Simulation summary

- Zr₃Mo₃C₄ in #5: HSE06 hybrid DFT calculated band gap 0.0 eV
- Hg₃SeTe₂ in #25: rev-vdW-DF2 calculated band gap 0.0 eV
- monoclinic AlNbO₄: revPBE0 calculated band gap 5.9 eV
- PbSiO₃ in #221: B3PW91 calculated band gap 3.1 eV